{"formula": "AuLa₅Pd₂", "sg": "I4/mcm, no. 140", "case": "neutral V_{Au} center, 32-atom supercell", "xc": "r2SCAN+SOC", "electronic DOS in a window of about ±0.4 eV centered on the Fermi energy [states/eV per atom]": 1.073}
{"formula": "CdPb₃SSe₃", "sg": "Cm, no. 8", "xc": "hybrid DFT (HSE06)", "shortest interatomic distance [Å]": 2.807}
{"formula": "Cr2Nb2C3Si", "sg": "P3m1", "xc": "mBEEF", "electronic DOS in a window of about ±0.4 eV centered on the Fermi energy [states/eV per atom]": 0.393, "spin polarisation in the vicinity of the Fermi level [%]": 21.28, "largest local spin magnetic moment μ_spin [μB]": 2.446}
{"formula": "SnPtO4", "sg": "Cmmm", "case": "(010) surface, 6.6 Å film", "xc": "MS0", "remark": "doubtful", "E_vac − E_F [eV]": 6.43}
{"formula": "Ga₂S₂Se", "sg": "I4₁md, no. 109", "case": "neutral V_{Ga} center, 40-atom supercell", "xc": "DFT (r2SCAN)", "remark": "doubtful", "theoretical largest E_g near the Fermi energy [eV]": 1.656}
{"formula": "AgAl₃NiPt", "sg": "P3m1, no. 156", "case": "neutral Agᵢ center, 24-atom supercell", "xc": "hybrid DFT (HSE06)", "remark": "doubtful: a label or description may not fit the structure that was computed", "electronic DOS in a window of about ±0.4 eV centered on the Fermi energy [states/eV per atom]": 0.263}
{"formula": "SrCu3O4", "sg": "Pm-3n", "case": "Ga substituting for Cu, 1 in 12", "xc": "r2SCAN+SOC", "energy of substitution [eV]": -1.70}
{"formula": "CaPtGe", "sg": "P21/c", "case": "(001) surface, 3.5 Å film", "xc": "DFT (r2SCAN)", "E_vac − E_F [eV]": 3.55}
{"formula": "Au₂MoPd₂ (10-10)", "sg": "P-3m1, no. 164", "case": "4.8-Å-thick slab", "xc": "DFT (r2SCAN)", "E_vac − E_F [eV]": 4.88}
{"formula": "Pt₃Si₅TiV", "sg": "P3m1, no. 156", "xc": "r2SCAN+rVV10", "electronic DOS in a window of about ±0.4 eV centered on the Fermi energy [states/eV per atom]": 0.533}
{"formula": "SrMg2H6", "sg": "P4/mmm", "case": "Au substituting for Mg, 1 in 8", "xc": "DFT (r2SCAN)", "energy of substitution [eV]": 2.95}
{"formula": "BHf₂N₄Zr₃", "sg": "C2/m, no. 12", "xc": "SCAN+rVV10", "electronic DOS in a window of about ±0.4 eV centered on the Fermi energy [states/eV per atom]": 0.253}
{"formula": "AsBi₃Ga₄", "sg": "P-43m, no. 215", "case": "neutral V_{As} center, 32-atom supercell", "xc": "DFT (r2SCAN)", "electronic DOS in a window of about ±0.4 eV centered on the Fermi energy [states/eV per atom]": 0.373}
{"formula": "barium zincate (110)", "sg": "Pna2₁, no. 33", "case": "9.6-Å-thick slab", "xc": "DFT (r2SCAN)", "ionization potential (IP) [eV]": 2.81}
{"formula": "CuC₂NH₂Br", "case": "Te_{Br} center in a sheet, 16.7% Te-doped", "xc": "hybrid DFT (HSE06)", "theoretical ε(lowest unoccupied) − ε(highest occupied) [eV]": 0.945, "net spin magnetisation per cell [μB]": 1, "largest local spin magnetic moment μ_spin [μB]": 0.281}
{"formula": "Rh3NiZn4", "sg": "P4/mmm", "case": "Ag substituting for Rh (8-fold site), 1 in 12", "xc": "BLYP", "remark": "doubtful", "electronic DOS in a window of about ±0.4 eV centered on the Fermi energy [states/eV per atom]": 0.508}